DFT results

CuCd2F8 (C2/m)
functional: r2SCAN meta-GGA
electron density of states mass: 15 m_e
effective density of conduction states at 300 K: 1.5e+21 per cm³
distance to the next conduction band of its spin: 0.61 eV
hole mass: 3.6 m_e
hole density of states mass: 14 m_e
effective density of valence states at 300 K: 1.3e+21 per cm³

orthorhombic BaLaPdS₃ (Cmcm, #63)
functional: r²SCAN+rVV10
interband ε2 (3 eV): 1.6
interband ε2 (5 eV): 5.0

monoclinic Sr₂AgGaN (P2₁/m, #11)
functional: r2SCAN meta-GGA
field gradient Vzz (N): 0.88 ×10²¹ V/m²
field gradient's asymmetry (N): 0.31
quadrupole coupling size (N): 0.434 MHz
highest NQR line (N): 0.359 MHz

orthorhombic C₄H₁₂Cl₄FeN (Pma2, #28)
functional: r²SCAN+rVV10 shifted to the HSE06 gap
refractive index at long wavelengths: 1.64
electronic permittivity: 2.70
refractive index at 589 nm: 1.68
birefringence at long wavelengths: 0.020
birefringence at 589 nm: 0.027
Abbe number: 24